First-principles data

| Compound | Symmetry | Theory | States at the Fermi level [per eV per atom] |
|---|---|---|---|
| HfPd3Au2 | Cmmm | DFT (r2SCAN) | 0.30 |